According to r2SCAN molecular dynamics, the recoil ejection of Si from the surface of bare NiSi(010), in the setting Pnma, whose b is the shortest axis (kick along the outward normal to the Si atom, which has 4 Si-Ni and 1 Si-Si bonds to the surface and lies 0.01 Å below the highest atom, 1.13 nm² cell at 0 K) (remark: not checked against measurements; a weaker kick sends it skimming sideways, and might free it in the end; from the kinematics of one elastic head-on hit from behind, so not a sputtering threshold) has a He ion energy at which the maximum energy transfer equals the threshold recoil energy of 16.1 eV, a Ne ion energy at which the maximum energy transfer equals the threshold recoil energy of 7.21 eV, an Ar ion energy at which the maximum energy transfer equals the threshold recoil energy of 7.24 eV, a Kr ion energy at which the maximum energy transfer equals the threshold recoil energy of 9.33 eV, a Xe ion energy at which the maximum energy transfer equals the threshold recoil energy of 12.1 eV and a threshold electron energy for knock-on ejection of 83.1 keV.
According to r2SCAN+rVV10 on r2SCAN geometries, the recoil ejection of H from the surface of (100) germanium substrate, originally bare with buckled dimers in a p(2×2) pattern, that has taken up 1.6 × 10¹⁴ HF/cm² (H atom 0.15 Å below the topmost atom, with 1 H-Ge bond to the surface, recoil along the outward surface normal, 1.28 nm² cell, 0 K) (remark: the same calculation in r2SCAN missed its lab check on differences between elements' cohesive energies) has an unrelaxed removal energy of neutral H (all atoms fixed) of 3.15 eV.
According to ωB97M-V/SMD//B3LYP-D4 with 12 explicit outer waters, the loss of H⁺ and H2O from aqueous [CeF4(H2O)3]⁻ to give [CeF4(OH)(H2O)]²⁻ (remark: this method missed its lab check; the method's mean absolute error on like measurements is 1.6 log units) has a pKa (25 °C) of 12.6 and a ΔG° of reaction at 25 °C of 72.0 kJ/mol.
According to r²SCAN, antipolar orthorhombic (Pbca) ZrO2 with N on 1.56% of the anion sites and H on 1.56% of the anion sites (relaxed lattice, Zr$_{32}$O$_{62}$NH simulation cell) (remark: not checked against measurements) has a smallest of the three pseudocubic lattice parameters of 5.046 angstrom, an intermediate edge length of the pseudocubic cell of 5.106 angstrom and a longest pseudocubic lattice parameter of 5.267 angstrom.
At the RPBE//rev-vdW-DF2 level, the reaction Sc(N(CH3)2)3* → Sc(CH3NCH2)(N(CH3)2)2* + H* on Al/Sc-terminated Al3Sc(111) precovered with 3.4 N(CH3)2 per nm² (simulation cell of 2.03 nm² in the surface plane) (remark: the layer rearranges into a higher form than its reference, and a lower one may exist; an adsorbed state may be short-lived; the surface itself rearranges; the reactant is unbound in this method, so this means little) shows an activation barrier relative to the adsorbed reactant of 0.82 eV.
According to rev-vdW-DF2, the reaction CH$_2$C(O)O* + O* → CHC(O)O* + OH* on the Rh(100) surface (remark: not checked against measurements) has an energy of reaction with all species adsorbed separately of 0.15 eV.
At the RPBE//rev-vdW-DF2 level, HI on γ-TiAl(110), Al-terminated, precovered with I (7.3 nm⁻²) (simulation cell of 1.37 nm² in the surface plane) (remark: the same calculation in rev-vdW-DF2 missed its lab check on clean surfaces; the surface itself rearranges; the layer rearranges into a lower form than its reference; the layer has a lower arrangement that the search missed; the search may have missed a lower arrangement of the layer; may include a further rebuilding of the surface) shows an adsorption energy, with more negative values meaning stronger binding of 0.14 eV and a coverage-induced change in adsorption energy from the clean surface (positive if weaker) of 0.12 eV.
At the ωB97X-D3(BJ) level, gaseous Sc(SMe)3⁺ (doublet, rearranged, cation of: tris(methanethiolato)scandium) shows a zero-point energy correction of 3.197 eV.